Compound, Symmetry, System, Theory, Remark, Electron effective mass [m₀]
Rb2PbBr2I2, "I4/mmm, #139", -, LDA (VWN), -, 0.25
MgHgCdSe3, "P3m1, #156", -, GLLB-SC, -, 0.09
ordered Cs1.5Rb0.5Se, "I-42d, #122", -, r²SCAN, -, 0.34
C6H4Br2O2Se, "Pc, #7", at p = 2 GPa, r²SCAN+D3(BJ)-ATM, doubtful, 1.00
Ge2H8N2, "P2_1/c, #14", at p = 2 GPa, HSE06+D3, -, 0.59
PbZrO3, "Pbam, #55", -, PBEsol, -, 0.36
Bi2Te3O10, "C2/c, #15", "biaxially strained by -2.25% in the (001) plane, cell otherwise fixed", PBEsol, -, 2.45
ordered In0.25Al0.75Te, "P6_3mc, #186", -, TASK, -, 0.41